DFT results

Within ωB97M-V//ωB97X-D3(BJ), the gas-phase dissociative ionization e⁻ + MoO2Cl(NMe2) → MoO2Cl + NMe2⁺ + 2 e⁻ (remark: not checked against measurements; a ground state's spin is unsure; the ion is taken intact, though it has a lower isomer) is found to have a reaction threshold energy from thermochemistry at 0 K of 12.36 eV.
Within ωB97M-V//ωB97X-D3(BJ), the gas-phase dissociative electron attachment e⁻ + ZnEt2(NHMe2) → ZnEt(NHMe2) + C2H5⁻ (remark: not checked against measurements) is found to have a reaction threshold energy from thermochemistry at 0 K of 3.17 eV.